Computed values

substitutional La at the Hf site in an amorphous HfO₂ stack between TiN(001) electrodes, interface #2, 8.5 Å from the electrode's outermost atomic layer, in amorphous HfO₂, CN = 6 (O), 8.6×10¹³/cm² by LAK (remark: one site in one model) -> stable charge state for EF at the electrode Fermi level -1 e, electrons donated by the defect to the electrode (Bader) -0.43, Bader charge of the La atom 2.20 e